Relaxed structures from a DFT study of Ir(hfac)(CO)2 adsorbed on Ir(211) precovered with 7.7 CO per nm²

They can include metastable forms and reference structures, such as a clean host or a free molecule. Learned potentials proposed many of the starting structures, and made any amorphous part.

A slab (C21F6HIr121O18), relaxed in rev-vdW-DF2 with the first 60 atoms held:
167
Lattice="13.643 0 0 -2.7286 13.3674 0 0 0 32.5" pbc="T T F"
Ir 6.822 0 6
Ir -0.273 1.337 6
Ir 6.276 2.674 6
Ir -0.819 4.01 6
Ir 5.73 5.347 6
Ir -1.364 6.684 6
Ir 5.184 8.02 6
Ir -1.91 9.357 6
Ir 4.639 10.694 6
Ir -2.456 12.031 6
Ir 2.183 0.446 6.788
Ir 8.732 1.782 6.788
Ir 1.637 3.119 6.788
Ir 8.186 4.456 6.788
Ir 1.091 5.792 6.788
Ir 7.64 7.129 6.788
Ir 0.546 8.466 6.788
Ir 7.094 9.803 6.788
Ir 0 11.139 6.788
Ir 6.549 12.476 6.788
Ir 11.187 0.891 7.575
Ir 4.093 2.228 7.575
Ir 10.642 3.565 7.575
Ir 3.547 4.901 7.575
Ir 10.096 6.238 7.575
Ir 3.002 7.575 7.575
Ir 9.55 8.912 7.575
Ir 2.456 10.248 7.575
Ir 9.004 11.585 7.575
Ir 1.91 12.922 7.575
Ir 0 0 8.363
Ir 6.549 1.337 8.363
Ir -0.546 2.674 8.363
Ir 6.003 4.01 8.363
Ir -1.091 5.347 8.363
Ir 5.457 6.684 8.363
Ir -1.637 8.02 8.363
Ir 4.912 9.357 8.363
Ir -2.183 10.694 8.363
Ir 4.366 12.031 8.363
Ir 9.004 0.446 9.151
Ir 1.91 1.782 9.151
Ir 8.459 3.119 9.151
Ir 1.364 4.456 9.151
Ir 7.913 5.792 9.151
Ir 0.819 7.129 9.151
Ir 7.367 8.466 9.151
Ir 0.273 9.803 9.151
Ir 6.822 11.139 9.151
Ir -0.273 12.476 9.151
Ir 4.366 0.891 9.938
Ir 10.914 2.228 9.938
Ir 3.82 3.565 9.938
Ir 10.369 4.901 9.938
Ir 3.274 6.238 9.938
Ir 9.823 7.575 9.938
Ir 2.729 8.912 9.938
Ir 9.277 10.248 9.938
Ir 2.183 11.585 9.938
Ir 8.732 12.922 9.938
Ir 13.347 1.334 10.708
Ir 6.252 2.672 10.712
Ir 12.8 4.01 10.716
Ir 5.717 5.348 10.712
Ir 12.266 6.683 10.713
Ir 5.159 8.017 10.718
Ir 11.71 9.35 10.715
Ir 4.624 10.689 10.712
Ir 11.172 12.026 10.704
Ir 4.069 13.36 10.712
Ir 2.164 0.444 11.469
Ir 8.714 1.779 11.468
Ir 1.615 3.128 11.479
Ir 8.163 4.463 11.485
Ir 1.075 5.781 11.495
Ir 7.623 7.121 11.493
Ir 0.527 8.468 11.495
Ir 7.075 9.804 11.494
Ir -0.018 11.121 11.479
Ir 6.53 12.461 11.481
Ir 11.194 0.885 12.289
Ir 4.102 2.232 12.293
Ir 10.639 3.573 12.295
Ir 3.54 4.898 12.299
Ir 10.094 6.234 12.307
Ir 3.002 7.577 12.307
Ir 9.544 8.908 12.298
Ir 2.444 10.246 12.3
Ir 8.998 11.588 12.296
Ir 1.914 12.918 12.293
Ir 0.015 0.005 13.088
Ir 6.552 1.337 13.108
Ir 13.089 2.663 13.081
Ir 6.003 3.993 13.076
Ir 12.545 5.351 13.083
Ir 5.449 6.693 13.083
Ir 12.001 8.011 13.084
Ir 4.907 9.346 13.088
Ir 11.45 10.702 13.077
Ir 4.359 12.046 13.076
Ir 8.962 0.446 13.766
Ir 1.873 1.765 13.763
Ir 8.421 3.097 13.771
Ir 0.789 7.122 13.782
Ir 7.342 8.462 13.781
Ir -0.319 12.48 13.762
Ir 1.286 4.436 13.99
Ir 7.834 5.777 13.992
Ir 0.185 9.79 13.994
Ir 6.741 11.133 13.982
Ir 4.225 0.861 14.629
Ir 10.784 2.196 14.624
Ir 3.858 3.56 14.589
Ir 10.383 4.887 14.592
Ir 3.261 6.239 14.595
Ir 9.809 7.581 14.595
Ir 2.695 8.9 14.604
Ir 9.25 10.24 14.596
Ir 2.213 11.602 14.587
Ir 8.804 12.948 14.59
C -0.423 9.733 15.74
C 0.78 4.26 15.762
C 7.3 5.7 15.762
C 6.204 11.021 15.75
C 9.679 13.277 16.2
C 4.482 3.485 16.342
C 2.752 11.891 16.347
C 3.695 0.744 16.411
C 10.394 2.006 16.435
C 10.843 4.856 16.399
C 3.513 6.219 16.438
C 10.025 7.62 16.447
C 2.72 8.993 16.465
C 9.302 10.407 16.453
O -0.792 9.698 16.834
O 0.49 4.158 16.874
O 6.995 5.676 16.874
O 5.899 10.93 16.859
O 13.039 0.133 17.142
O 4.939 3.451 17.404
O 3.149 12.089 17.415
O 3.311 0.657 17.496
O 10.111 1.869 17.546
O 11.179 4.847 17.504
O 3.7 6.221 17.58
O 10.181 7.652 17.591
O 2.725 9.045 17.62
O 9.331 10.51 17.604
O 2.38 3.253 19.402
O 5.932 5.429 20.041
C 2.691 4.113 20.105
C 4.871 5.45 20.488
Ir 3.175 5.503 21.215
O 1.299 5.582 22.018
O 3.698 7.073 22.407
F 12.448 5.266 22.606
C 0.885 6.409 22.891
F 4.054 9.774 23.021
F -1.273 7.377 23.162
C 2.937 7.695 23.222
C -0.585 6.22 23.317
C 1.598 7.442 23.505
C 3.66 8.855 23.928
H 1.087 8.068 24.232
F -0.646 5.882 24.629
F 4.756 8.404 24.571
F 2.87 9.474 24.832
